First-principles data

Y2In2Al (No. 127); r2SCAN; ωp 3.51 eV; rms electron group velocity at EF 5.23 ×10⁵ m/s; electrical resistivity times electron MFP 21.9 ×10⁻¹⁶ Ω m²; minimum plasma frequency 3.32 eV; ωp,max 3.60 eV; product of resistivity and electron mean free path along the most favourable axis 21.7 ×10⁻¹⁶ Ω m²
LaAu6In (Pmm2); r2SCAN; ωp 5.04 eV; rms electron group velocity at EF 7.51 ×10⁵ m/s; electrical resistivity times electron MFP 15.8 ×10⁻¹⁶ Ω m²; minimum plasma frequency 4.31 eV; ωp,max 5.87 eV; product of resistivity and electron mean free path along the most favourable axis 13.1 ×10⁻¹⁶ Ω m²
BaYMg6 (No. 187); r2SCAN; ωp 3.06 eV; rms electron group velocity at EF 3.60 ×10⁵ m/s; electrical resistivity times electron MFP 20.2 ×10⁻¹⁶ Ω m²; minimum plasma frequency 2.91 eV; ωp,max 3.13 eV; product of resistivity and electron mean free path along the most favourable axis 19.3 ×10⁻¹⁶ Ω m²
ordered Ba3AsI0.5Br1.5 (No. 12); r²SCAN+rVV10; ωp 2.72 eV; rms electron group velocity at EF 5.49 ×10⁵ m/s; electrical resistivity times electron MFP 38.6 ×10⁻¹⁶ Ω m²; minimum plasma frequency 2.57 eV; ωp,max 2.86 eV; product of resistivity and electron mean free path along the most favourable axis 35.9 ×10⁻¹⁶ Ω m²
Au6Sn2Sb (No. 12); r2SCAN; ωp 6.14 eV; rms electron group velocity at EF 9.60 ×10⁵ m/s; electrical resistivity times electron MFP 13.2 ×10⁻¹⁶ Ω m²; minimum plasma frequency 5.09 eV; ωp,max 6.71 eV; product of resistivity and electron mean free path along the most favourable axis 11.3 ×10⁻¹⁶ Ω m²
Ta5Pt3 (No. 65); r2SCAN; ωp 4.16 eV; rms electron group velocity at EF 3.89 ×10⁵ m/s; electrical resistivity times electron MFP 12.2 ×10⁻¹⁶ Ω m²; minimum plasma frequency 3.25 eV; ωp,max 4.61 eV; product of resistivity and electron mean free path along the most favourable axis 10.0 ×10⁻¹⁶ Ω m²
Y2Pd2Al (No. 15); r2SCAN; ωp 3.05 eV; rms electron group velocity at EF 3.56 ×10⁵ m/s; electrical resistivity times electron MFP 20.2 ×10⁻¹⁶ Ω m²; minimum plasma frequency 2.42 eV; ωp,max 3.64 eV; product of resistivity and electron mean free path along the most favourable axis 15.0 ×10⁻¹⁶ Ω m²
MnFe15 (No. 221); r2SCAN; ωp 4.01 eV; rms electron group velocity at EF 3.92 ×10⁵ m/s; electrical resistivity times electron MFP 13.3 ×10⁻¹⁶ Ω m²; transport spin polarization Pt 22 %
CuAu5 (No. 123); r2SCAN; ωp 8.55 eV; rms electron group velocity at EF 13.1 ×10⁵ m/s; electrical resistivity times electron MFP 9.05 ×10⁻¹⁶ Ω m²; minimum plasma frequency 8.47 eV; ωp,max 8.59 eV; product of resistivity and electron mean free path along the most favourable axis 8.92 ×10⁻¹⁶ Ω m²
Mn4FeCo3 (No. 71); r2SCAN; ωp 2.30 eV; rms electron group velocity at EF 3.17 ×10⁵ m/s; electrical resistivity times electron MFP 33.9 ×10⁻¹⁶ Ω m²; minimum plasma frequency 0.76 eV; ωp,max 3.09 eV; product of resistivity and electron mean free path along the most favourable axis 21.0 ×10⁻¹⁶ Ω m²
CeNi5B2 (No. 71); r2SCAN; ωp 3.12 eV; rms electron group velocity at EF 2.81 ×10⁵ m/s; electrical resistivity times electron MFP 14.8 ×10⁻¹⁶ Ω m²; minimum plasma frequency 2.35 eV; ωp,max 3.59 eV; product of resistivity and electron mean free path along the most favourable axis 11.3 ×10⁻¹⁶ Ω m²
YNi4As2 (P42/mnm); r2SCAN; ωp 2.83 eV; rms electron group velocity at EF 2.48 ×10⁵ m/s; electrical resistivity times electron MFP 17.2 ×10⁻¹⁶ Ω m²; minimum plasma frequency 2.42 eV; ωp,max 3.51 eV; product of resistivity and electron mean free path along the most favourable axis 12.0 ×10⁻¹⁶ Ω m²